1. MgAl2O4 (magnesium aluminate) (I4_1/amd), As at the Mg position (As_{Mg}), 1 out of 4: r2SCAN meta-GGA net spin magnetisation per cell 0.999 μ_B, largest local spin magnetic moment μ_spin 0.411 μ_B
2. Cr2Ti4TaNbN8 (C2/m): r2SCAN meta-GGA E_f -1.44 eV atom⁻¹
3. AsTe2 (P-3m1), (11-20) face, thickness t = 14.5 Å: HISS electron work function 5.11 eV
4. Pd2Au2Al (I4/mmm), (101) surface, 8.6 Å film: r2SCAN meta-GGA average DOS within approximately ±0.2 eV of the Fermi level 0.324 states/eV per atom
5. hcp Ba (P63/mmc): DFT (PBEsol) average DOS within approximately ±0.4 eV of the Fermi level 1.684 states/eV per atom
6. ordered Cd0.75Zn0.25Se (Pm), In at the Cd position (In_{Cd}) (site 1 of 3), 1 out of 12: r2SCAN meta-GGA a-axis lattice constant 7.009 Å, cell length b 4.246 Å, c 7.406 Å, average bond length at the dopant site (4 nearest neighbors) 2.645 Å, change in average atomic volume 1.216 %
7. CoPd4Al5 (P4/mmm): MACE-MPA-0 (machine-learned potential) lowest q = 0 optical phonon frequency ν_opt (minus sign if imaginary) 60.53 cm⁻¹
8. BeTl2SiTe4 (I-42m), (100) surface, 12.5 Å film: DFT-LDA ionization potential (IP) 5.43 eV
9. Hf5C4N (I4/m), (100) face, thickness t = 10.9 Å: HSE06 hybrid DFT (remark: doubtful: it includes the strain energy of another functional's geometry) surface formation energy 2.45 J/m2
10. Sr3Bi2 (tristrontium dibismuthide) (P-3m1), (11-20) face, thickness t = 11.2 Å: HSEsol theoretical Eg 0.56 eV
11. MgLa2Y (C2/m): r2SCAN meta-GGA average DOS within approximately ±0.4 eV of the Fermi level 1.185 states/eV per atom
12. CoCuF6 (C2/m), Ag at the Cu position (Ag_{Cu}), 1 out of 4: r2SCAN meta-GGA (remark: doubtful: it includes the strain energy of another functional's geometry) energy of substitution 1.91 eV